1. AlLa2Mg [No. 123]: DFT-HSE06 D(E) averaged from about 0.4 eV below to about 0.4 eV above EF 0.629 states/eV per atom
2. Cu4NaO12Te2Tl3 [No. 12], substitutional Sb impurity at the Cu site (Sb_Cu), 1/8 substitution: AK13 (remark: not the ground state; doubtful) net spin magnetization integrated over the cell 4.006 μB, largest atomic spin magnetic moment 0.603 μB
3. Ag2CdMg3Sc6 [No. 107]: DFT-PBEsol compression modulus 64 GPa
4. CoCu2Pt3 [No. 25]: PET-OMat-S (machine-learned potential) Voigt–Reuss–Hill shear modulus 60.99 GPa, Hill Young's modulus EH 165.3 GPa, Poisson's ratio from the Hill-averaged bulk and shear moduli 0.355, polycrystalline P-wave velocity 4.193 km s⁻¹, shear sound speed (polycrystalline) 1.987 km s⁻¹, θD from the mean sound velocity 277.4 K